Calculated properties

r2SCAN meta-GGA run on Ti2MnIn in P4/mmm, Zn substituting for In, 1 in 8 finished: DOS within ~0.4 eV of E_F = 0.511 states/eV per atom
r2SCAN meta-GGA run on ThS2 (thorium disulfide) in Fm-3m, neutral Th_i, S-rich case, periodic cell with 48 atoms finished: E_f = 6.82 eV
rVV10 run on Co2MnSe6 in C2/m, two-dimensional crystal, layer count 1 finished: cleaving energy = 0.58 J/m^2
r2SCAN meta-GGA run on SrFeRhAs2 in I-4m2, Sn substituting for As, 25% Sn finished: DOS within ~0.4 eV of E_F = 0.486 states/eV per atom